Calculated properties

Within LDA, monoclinic HfO2 (P21/c) alloyed with Y and Nb at 6.25% and 6.25% of the metal sites, respectively (epitaxially strained to the (001) plane of the polar phase at 0% biaxial strain, in its own lowest-energy orientation, single Hf28Y2Nb2O64 SQS) (remark: not checked against measurements) is found to have a mean static permittivity (at fixed strain) of 18.3, a static permittivity normal to the film (at fixed strain, with its long axis along the film's normal and its twofold axis in the film's plane) of 15.0, a mean optical permittivity of 5.10, a lowest principal static permittivity (at fixed strain) of 14.7, a middle principal static permittivity (at fixed strain) of 19.5 and a highest principal static permittivity (at fixed strain) of 20.6.

tetragonal (P42/nmc) ZrO2 with Ce on 37.5% of the cation sites (stress-free, one quasi-random Zr20Ce12O64 cell) was studied in GGA-PBEsol (remark: the same calculation in r2SCAN+rVV10 missed its lab check), where its mean static permittivity (at fixed strain) equals 44.4, its lowest principal static permittivity (at fixed strain) equals 29.8, its middle principal static permittivity (at fixed strain) equals 46.7 and its highest principal static permittivity (at fixed strain) equals 56.7.

polar orthorhombic (Pca21) Hf0.5Zr0.5O2 with Ga on 6.25% of the cation sites and F on 3.12% of the anion sites (stress-free, one quasi-random Hf15Zr15Ga2O62F2 cell) was studied in r²SCAN, where its mean static permittivity (at fixed strain) equals 23.6, its static permittivity along the long axis a (at fixed strain) equals 20.3, its static permittivity along b (at fixed strain) equals 25.4 and its static permittivity along the polar axis c (at fixed strain) equals 25.2.

t-ZrO2 (P42/nmc) (lattice-matched to the polar phase's (011) plane under 0% biaxial strain, in its own preferred orientation by energy) was studied in GGA-PBEsol (remark: the same calculation in r2SCAN+rVV10 missed its lab check), where its mean static permittivity (at fixed strain) equals 57.9, its static permittivity normal to the film (at fixed strain, with its fourfold axis in the film's plane) equals 78.5, its lowest principal static permittivity (at fixed strain) equals 19.0, its middle principal static permittivity (at fixed strain) equals 76.3 and its highest principal static permittivity (at fixed strain) equals 78.5.

P21/c ZrO2 with 3.12% of the cations replaced by Si (σ = 0, single SQS configuration, Zr31SiO64) was studied in LDA, where its mean static permittivity (at fixed strain) equals 19.9, its lowest principal static permittivity (at fixed strain) equals 16.6, its middle principal static permittivity (at fixed strain) equals 20.2 and its highest principal static permittivity (at fixed strain) equals 22.8.

monoclinic (P21/c) ZrO2 with N on 1.56% of the anion sites and F on 1.56% of the anion sites (fully relaxed Zr32O62NF supercell) was studied in LDA, where its mean static permittivity (at fixed strain) equals 19.3, its lowest principal static permittivity (at fixed strain) equals 16.0, its middle principal static permittivity (at fixed strain) equals 20.2 and its highest principal static permittivity (at fixed strain) equals 21.8.

Sn-doped Sr4Ti3O10 (Ruddlesden-Popper phase, 1 Ti replaced per 2 formula units) (stress-free, space group C2/m, the ideal Ruddlesden-Popper cell's axes a ≤ b, single domain at 0 K and fixed strain) was studied in GGA-PBEsol (remark: the same calculation in r2SCAN+rVV10 missed its lab check), where its mean static permittivity equals 114, its static permittivity along a equals 149, its static permittivity along b equals 150 and its static permittivity along c equals 43.0.

P42/nmc-phase ZrO2 whose cation sites are 6.25% Tb and whose O sites are 1.56% vacant, the vacancies compensating the dopant (σ = 0, single SQS configuration, Zr30Tb2O63) was studied in LDA (remark: the same calculation in r2SCAN+rVV10 missed its lab check), where its mean static permittivity (at fixed strain) equals 35.9, its lowest principal static permittivity (at fixed strain) equals 23.8, its middle principal static permittivity (at fixed strain) equals 39.8 and its highest principal static permittivity (at fixed strain) equals 44.0.

cation-anion co-doped m-HfO2 (P21/c), Sc on 3.12% of cation sites, H on 1.56% of anion sites (σ = 0, single SQS configuration, Hf31ScO63H) was studied in r2SCAN+rVV10, where its mean static permittivity (at fixed strain) equals 17.1, its lowest principal static permittivity (at fixed strain) equals 14.1, its middle principal static permittivity (at fixed strain) equals 17.8 and its highest principal static permittivity (at fixed strain) equals 19.3.

Within r²SCAN, tetragonal (P42/nmc) ZrO2 with Ce on 6.25% of the cation sites, with the dopants filling adjacent cation planes in turn, normal to the polar phase's b axis (stress-free, Zr30Ce2O64 cell) (remark: the same calculation in r2SCAN+rVV10 missed its lab check) is found to have a mean static permittivity (at fixed strain) of 56.4, a lowest principal static permittivity (at fixed strain) of 19.3, a middle principal static permittivity (at fixed strain) of 74.0 and a highest principal static permittivity (at fixed strain) of 75.9.

Within HSE06, P42/nmc-phase ZrO2 whose cation sites are 3.12% Be and whose O sites are 1.56% vacant, the vacancies compensating the dopant (σ = 0, single SQS configuration, Zr31BeO63) (remark: the same calculation in r2SCAN+rVV10 missed its lab check; the tetragonal cell is distorted, and is tetragonal only on average; the cell is held, and may deform if free) is found to have a mean static permittivity (at fixed strain) of 33.8, a lowest principal static permittivity (at fixed strain) of 21.8, a middle principal static permittivity (at fixed strain) of 36.4 and a highest principal static permittivity (at fixed strain) of 43.3.

Within GGA-PBEsol, tetragonal P42/nmc ZrO2 with In and Nb substituting 6.25% and 6.25% of the cations, respectively (σ = 0, single SQS configuration, Zr28In2Nb2O64) (remark: the same calculation in r2SCAN+rVV10 missed its lab check) is found to have a mean static permittivity (at fixed strain) of 67.8, a lowest principal static permittivity (at fixed strain) of 19.2, a middle principal static permittivity (at fixed strain) of 91.8 and a highest principal static permittivity (at fixed strain) of 92.2.

Within GGA-PBEsol, Ge-doped t-ZrO2 (P42/nmc, 6.25% Ge on cation sites) (epitaxially strained to the (001) plane of the polar phase at -1% biaxial strain, in its own lowest-energy orientation, single Zr30Ge2O64 SQS) (remark: the same calculation in r2SCAN+rVV10 missed its lab check) is found to have a mean static permittivity (at fixed strain) of 41.0, a static permittivity normal to the film (at fixed strain, with its fourfold axis in the film's plane) of 52.9, a lowest principal static permittivity (at fixed strain) of 20.1, a middle principal static permittivity (at fixed strain) of 49.5 and a highest principal static permittivity (at fixed strain) of 53.3.

Within LDA, monoclinic HfO2 (P21/c) alloyed with Ba and Nb at 3.12% and 6.25% of the metal sites, respectively (σ = 0, single SQS configuration, Hf29Nb2BaO64) is found to have a mean static permittivity (at fixed strain) of 18.9, a lowest principal static permittivity (at fixed strain) of 15.1, a middle principal static permittivity (at fixed strain) of 19.9 and a highest principal static permittivity (at fixed strain) of 21.8.

CaZrO3 with the perovskite structure (monodomain P21/c phase under (111) epitaxial strain of +2%, referred to pseudocubic axes a ≤ b ≤ c, fixed-strain response at 0 K) was studied in LDA (remark: not checked against measurements), where its mean static permittivity equals 41.6, its static permittivity normal to the film equals 42.0, its static permittivity along a equals 29.3, its static permittivity along b equals 29.3 and its static permittivity along c equals 66.1.

Within GGA-PBEsol, monoclinic (P21/c) Hf0.5Zr0.5O2 with Ga on 6.25% of the cation sites, Sc on 6.25% of the cation sites and compensating vacancies on 3.12% of the O sites (stress-free, one quasi-random Hf14Zr14Ga2Sc2O62 cell) is found to have a mean static permittivity (at fixed strain) of 19.3, a lowest principal static permittivity (at fixed strain) of 16.4, a middle principal static permittivity (at fixed strain) of 19.6 and a highest principal static permittivity (at fixed strain) of 21.8.

tetragonal (P42/nmc) ZrO2 with Sc on 3.12% of the cation sites and Cl on 1.56% of the anion sites (stress-free, one quasi-random Zr31ScO63Cl cell) was studied in r²SCAN (remark: the same calculation in r2SCAN+rVV10 missed its lab check; the tetragonal cell is distorted, and is tetragonal only on average; functionals disagree widely; the atoms moved further after the cell was relaxed, which leaves some stress), where its mean static permittivity (at fixed strain) equals 35.8, its lowest principal static permittivity (at fixed strain) equals 18.1, its middle principal static permittivity (at fixed strain) equals 44.3 and its highest principal static permittivity (at fixed strain) equals 45.1.

TiO2 (anatase, 8 f.u.) with Ti partially replaced by 1 Zn and 2 Sb (stress-free P2 cell, most stable atomic arrangement found, axes from the ideal anatase lattice (a ≤ b), evaluated for a single domain at 0 K with strain clamped) was studied in r2SCAN+rVV10 with PBEsol's Born charges and ε∞ (remark: this method missed its lab check), where its mean static permittivity equals 26.3, its static permittivity along a equals 30.4, its static permittivity along b equals 30.4 and its static permittivity along c equals 18.2.

Within GGA-PBEsol, TiO2 (anatase, 8 f.u.) with Ti partially replaced by 1 Be and 2 Sb (stress-free P1 cell, most stable atomic arrangement found, axes from the ideal anatase lattice (a ≤ b), evaluated for a single domain at 0 K with strain clamped) (remark: the same calculation in r2SCAN+rVV10 missed its lab check) is found to have a mean static permittivity of 29.2, a static permittivity along a of 24.6, a static permittivity along b of 46.8 and a static permittivity along c of 16.3.

an anatase TiO2 supercell of 8 formula units with 2 Al substituting for Ti and 2 F for O (stress-free P2221 cell, most stable atomic arrangement found, axes from the ideal anatase lattice (a ≤ b), evaluated for a single domain at 0 K with strain clamped) was studied in GGA-PBEsol (remark: the same calculation in r2SCAN+rVV10 missed its lab check), where its mean static permittivity equals 31.9, its static permittivity along a equals 40.3, its static permittivity along b equals 40.3 and its static permittivity along c equals 15.0.

75% Zr-substituted polar orthorhombic HfO2 (Pca21) with layer-by-layer dopant filling of adjacent cation planes normal to b (fully relaxed Zr24Hf8O64 supercell) was studied in GGA-PBEsol, where its mean static permittivity (at fixed strain) equals 25.3, its static permittivity along the long axis a (at fixed strain) equals 22.0, its static permittivity along b (at fixed strain) equals 27.8 and its static permittivity along the polar axis c (at fixed strain) equals 26.0.

Within r²SCAN, (Al,Ge):Hf0.5Zr0.5O2, tetragonal P42/nmc, 6.25% Al plus 3.12% Ge cation-site substitution with compensating vacancies on 1.56% of O sites (σ = 0, single SQS configuration, Zr15Hf14Al2GeO63) (remark: the same calculation in r2SCAN+rVV10 missed its lab check; the tetragonal cell is distorted, and is tetragonal only on average) is found to have a mean static permittivity (at fixed strain) of 29.4, a lowest principal static permittivity (at fixed strain) of 19.7, a middle principal static permittivity (at fixed strain) of 33.6 and a highest principal static permittivity (at fixed strain) of 34.7.

polar orthorhombic (space group No. 29) HfO2 with Si on 6.25% of cation sites and uncompensated V_O on 3.12% of the O sublattice (σ = 0, single SQS configuration, Hf30Si2O62) was studied in GGA-PBEsol (remark: not checked against measurements), where its mean static permittivity (at fixed strain) equals 23.0, its mean optical permittivity equals 5.54, its static permittivity along the long axis a (at fixed strain) equals 20.0, its static permittivity along b (at fixed strain) equals 25.0 and its static permittivity along the polar axis c (at fixed strain) equals 24.1.

the polar Pca2₁ phase of ZrO2 with 6.25 cat.% Y and compensating vacancies on 1.56% of O sites ((111) epitaxial film, +2% biaxial strain, alloy modeled by one Zr30Y2O63 SQS) was studied in r2SCAN+rVV10 (remark: not checked against measurements), where its mean static permittivity (at fixed strain) equals 29.1, its static permittivity normal to the film (at fixed strain) equals 28.1, its mean optical permittivity equals 4.96, its static permittivity along the long axis a (at fixed strain) equals 22.3, its static permittivity along b (at fixed strain) equals 30.0 and its static permittivity along the polar axis c (at fixed strain) equals 35.0.

P21/c ZrO2 co-doped with 3.12% Al and 3.12% Y on the cation sublattice, charge-compensated by vacancies on 1.56% of O sites (σ = 0, single SQS configuration, Zr30AlYO63) was studied in r²SCAN, where its mean static permittivity (at fixed strain) equals 20.0, its lowest principal static permittivity (at fixed strain) equals 17.1, its middle principal static permittivity (at fixed strain) equals 21.0 and its highest principal static permittivity (at fixed strain) equals 22.0.

N-substituted m-phase ZrO2 (P21/c) with an anion-site N fraction of 3.12% and a compensating O-vacancy fraction of 1.56% (epitaxially matched to polar-phase (001) at -2% in-plane biaxial strain, oriented to minimize its own energy, Zr32O61N2 cell) was studied in r2SCAN+rVV10 (remark: not checked against measurements), where its mean static permittivity (at fixed strain) equals 18.7, its static permittivity normal to the film (at fixed strain, with its long axis along the film's normal and its twofold axis in the film's plane) equals 16.4, its mean optical permittivity equals 4.99, its lowest principal static permittivity (at fixed strain) equals 16.1, its middle principal static permittivity (at fixed strain) equals 19.8 and its highest principal static permittivity (at fixed strain) equals 20.3.

monoclinic (P21/c) HfO2 with Ca on 3.12% of the cation sites and compensating vacancies on 1.56% of the O sites (clamped to the polar phase's (111) plane at -1% biaxial strain, in its own lowest orientation, one quasi-random Hf31CaO63 cell) was studied in GGA-PBEsol (remark: not checked against measurements; the monoclinic phase is strongly distorted), where its mean static permittivity (at fixed strain) equals 22.2, its static permittivity normal to the film (at fixed strain, with its long axis at about 55° to the film's normal, its twofold axis at about 55° to the film's normal and the normal within its acute angle) equals 20.4, its mean optical permittivity equals 4.88, its lowest principal static permittivity (at fixed strain) equals 15.7, its middle principal static permittivity (at fixed strain) equals 21.4 and its highest principal static permittivity (at fixed strain) equals 29.5.

tetragonal P42/nmc HfO2 with Ga and Nb substituting 12.5% and 12.5% of the cations, respectively (σ = 0, single SQS configuration, Hf24Ga4Nb4O64) was studied in HSE06 (remark: the same calculation in r2SCAN+rVV10 missed its lab check; the tetragonal cell is distorted, and is tetragonal only on average; the cell is held, and may deform if free; linear only in small fields), where its mean static permittivity (at fixed strain) equals 36.5, its lowest principal static permittivity (at fixed strain) equals 17.5, its middle principal static permittivity (at fixed strain) equals 41.4 and its highest principal static permittivity (at fixed strain) equals 50.7.

Within LDA, Y-doped, O-deficient Pca2_1 HfO2 with Y on 6.25% of cation sites and O vacancies on 1.56% (charge-compensating) plus 3.12% (uncompensated) of the O sites (σ = 0, single SQS configuration, Hf30Y2O61) (remark: not checked against measurements; an electronic state is unsure) is found to have a mean static permittivity (at fixed strain) of 21.3, a mean optical permittivity of 5.57, a static permittivity along the long axis a (at fixed strain) of 19.4, a static permittivity along b (at fixed strain) of 22.8 and a static permittivity along the polar axis c (at fixed strain) of 21.8.

Sr2TiO4:K,Ta (RP structure, 2 K_Sr and 2 Ta_Ti per 4 f.u.) (lowest arrangement found, stress-free, space group P4mm, the ideal Ruddlesden-Popper cell's axes a ≤ b, single domain at 0 K and fixed strain) was studied in LDA (remark: the same calculation in r2SCAN+rVV10 missed its lab check; a very soft mode makes the permittivity uncertain along one axis; functionals disagree on whether it's polar; the cell is polar, so this may be a frozen ferroelectric's response; its symmetry isn't settled), where its mean static permittivity equals 214, its static permittivity along a equals 314, its static permittivity along b equals 314 and its static permittivity along c equals 13.7.

Within LDA, TiO2 (anatase, 8 f.u.) with Ti partially replaced by 2 Ga and 2 Sb (stress-free P2 cell, most stable atomic arrangement found, axes from the ideal anatase lattice (a ≤ b), evaluated for a single domain at 0 K with strain clamped) (remark: the same calculation in r2SCAN+rVV10 missed its lab check) is found to have a mean static permittivity of 18.9, a static permittivity along a of 19.9, a static permittivity along b of 19.9 and a static permittivity along c of 17.1.

Within r2SCAN+rVV10, the P21/c monoclinic phase of Hf0.5Zr0.5O2 with Mg dopants at 3.12% of cation sites and charge-neutralizing O vacancies at 1.56% of sites (epitaxially strained to the (111) plane of the polar phase at -2% biaxial strain, in its own lowest-energy orientation, single Zr16Hf15MgO63 SQS) (remark: not checked against measurements; the monoclinic phase is strongly distorted) is found to have a mean static permittivity (at fixed strain) of 22.5, a static permittivity normal to the film (at fixed strain, with its long axis at about 55° to the film's normal, its twofold axis at about 55° to the film's normal and the normal within its acute angle) of 21.3, a mean optical permittivity of 4.67, a lowest principal static permittivity (at fixed strain) of 16.4, a middle principal static permittivity (at fixed strain) of 21.2 and a highest principal static permittivity (at fixed strain) of 29.8.